DFT results

HSE06 hybrid DFT predicts that Cd1 Hg2 Mg1 Te4 (space group I-42m, tetragonal) has a theoretical E_g^dir of 1.053 eV and a directional harmonic mean hole mass ⟨1/m_h*⟩⁻¹ of 0.197 m_e.
HSE06 hybrid DFT predicts that Cd3 S4 Zn1 (space group P-43m, cubic) has a theoretical E_g^dir of 2.420 eV and a directional harmonic mean hole mass ⟨1/m_h*⟩⁻¹ of 0.394 m_e.